Simulation summary

* amorphous InGaZnO4 (cooled at 270 K/ps), metal atom (of those within 4 Å) whose 1s level changes most at an O vacancy (charge +2): HSE06 ΔSCF on r²SCAN geometries (remark: not checked against measurements; a learned potential made the glass; some sites aren't minima in HSE06; some sites include a lasting rearrangement of the glass) scatter (1σ) of the core-level In 3d binding-energy shift (over 14 sites where that is In) 0.29 eV